{"compound": "thallium copper oxide (TlCuO)", "space_group": "#15", "method": "r2SCAN+U", "D_calc [g/cm^3]": 7.32, "formation energy ΔEcp relative to the most competing phases [meV per atom]": 36}